| Formula | Space group | Case | Functional | Remark | Electron affinity χ [eV] |
|---|---|---|---|---|---|
| Mo3Nb2Se10 | Cm | two-dimensional (2D) nanosheet, thickness 1 layer | HSE06+D3(BJ) | doubtful: this k-mesh is coarse for a metal | 5.31 |
| NiAg2Sr2O2Se2(100) surface | I4/mmm | d_slab = 7.9 Å | hybrid DFT (HSE06) | doubtful | 2.98 |
| Re2Mo3S7Te3 | Cm | two-dimensional (2D) nanosheet, thickness 1 layer | HSE06+D3(BJ) | doubtful: this k-mesh is coarse for a metal | 4.80 |
| CsLaTe2 | R3m | (11-20) surface, 4.7 Å film | DFT (r2SCAN) | - | 2.29 |
| AlTlPo2(100) surface | I4/mcm | d_slab = 8.6 Å | hybrid DFT (HSE06) | - | 4.48 |
| ordered Ga0.25Al0.75P0.5Sb0.5(010) surface | Cm | d_slab = 10.3 Å | AM05 | - | 4.18 |
| In5AsSb4 | Cm | (010) surface, 9.1 Å film | hybrid DFT (HSE06) | - | 3.63 |
| ordered Hg0.25Zn0.75Te(010) surface | Cm | d_slab = 8.7 Å | DFT (r2SCAN) | - | 3.62 |
| 4H-PbI2 | - | two-dimensional (2D) nanosheet, 4L | r²SCAN+rVV10 | - | 3.82 |
| Sn3HfS4Se4 | Cm | two-dimensional (2D) nanosheet, 2L | rVV10 | doubtful | 5.97 |
| ordered MoSe1.6Te0.4 | Cm | two-dimensional (2D) nanosheet, thickness 1 layer | rVV10 | - | 4.00 |
| SrNaAs(110) surface | F-43m | d_slab = 12.6 Å | HISS+SOC | - | 2.46 |
| ReSTe | P-1 | two-dimensional (2D) nanosheet, 2L | rVV10 | - | 4.26 |
| Ta2La3N6(101) surface | I4/mmm | d_slab = 7.9 Å | r²SCAN+SOC | - | 2.32 |
| Sn2PtSe6 | P-31m | sheet, 4 layers | HSEsol | - | 4.65 |
| Rb2PdI6 | I4/m | (101) surface, 6.3 Å film | DFT (LDA) | - | 5.21 |
| ordered In0.25Al0.75As(11-20) surface | P3m1 | d_slab = 8.2 Å | DFT (r2SCAN) | - | 3.66 |
| CaLi2Br4(110) surface | C2/m | d_slab = 12.1 Å | TASK | - | 0.94 |
| AcFI2 | - | two-dimensional (2D) nanosheet | DFT (r2SCAN) | - | 3.07 |
| ordered HfS1.4Se0.6 | Cm | two-dimensional (2D) nanosheet, 2L | r²SCAN+D3(BJ) | - | 5.04 |
| MnBaAs2O8(100) surface | C2/m | d_slab = 8.1 Å | DFT (PBEsol) | not the ground state | 6.12 |
| IrCuS2(001) surface | C2/m | d_slab = 12.2 Å | BLYP | - | 4.30 |
| YSeO3F(001) surface | P21/c | d_slab = 10.6 Å | DFT (PBEsol) | - | 3.40 |
| VZnO3(010) surface | Cmcm | d_slab = 15.2 Å | HSEsol | - | 3.92 |
| GaSF | - | Ge dopant on a Ga site (GeGa) in a sheet, substitution level 1/12 | HISS | - | 5.52 |
| BiAlS2(11-20) surface | R-3m | d_slab = 7.0 Å | hybrid DFT (HSE06) | - | 4.23 |
| WTe2 | P-6m2 | two-dimensional (2D) nanosheet, 3L | vdW-DF-cx | doubtful | 3.75 |
| KClF2(11-20) surface | R-3m | d_slab = 10.8 Å | DFT (LDA) | - | 3.30 |
| Bi3NaO4Br2(110) surface | Amm2 | d_slab = 7.8 Å | DFT (r2SCAN) | - | 2.91 |
| BiSn2SbSe5(010) surface | Cm | d_slab = 5.8 Å | hybrid DFT (HSE06) | - | 3.38 |
| Cs2ScAgF6 | Fm-3m | (110) surface, 12.6 Å film | r²SCAN+rVV10 | - | 3.01 |
| CdK2SiTe4(100) surface | I-42m | d_slab = 4.2 Å | DFT (r2SCAN) | - | 3.14 |